Simulation summary

When TiVO₃ [R3c] is calculated with r2SCAN (remark: not the ground state), the formation energy from the elements is -3.00 eV atom⁻¹.